DFT results

## Cu6AsPS8 (space group Pm, monoclinic)
PBE results
Cu3PS4–Cu3AsS4 mixing energy (Pmn21 endmembers as reference): 2.101 meV per atom